crystal, case, method, remark, O K-edge onset energy (σ = 0.25 Mb) [eV], spectral centroid Ec of the oxygen K-edge absorption in the range 528 to 548 eV [eV], position of the 1st of 2 absorption peaks at the O K edge [eV], energy position of oxygen K-edge XANES peak 2 of 2 [eV]
amorphous indium gallium zinc oxide with an atomic ratio of In:Ga:Zn = 3:2:1, "O atom (neighbours Ga at 1.90 Å (which has 5 O), Zn at 1.99 Å (5 O), In at 2.10 Å (6 O); 2.47 Å from the defect) at an O vacancy (charge 0; the missing O was bonded to 1 In and 2 Ga; nearest metals Ga at 1.5 Å, Ga at 1.7 Å, In at 2.7 Å, Ga at 3.3 Å and Zn at 3.6 Å), 1 eV broadening, energy scale calibrated to ZnO's measured peak", r2SCAN with a full core hole, such values missed their lab check; a learned potential made the glass, 531.56, 538.39, 534.3, 539.2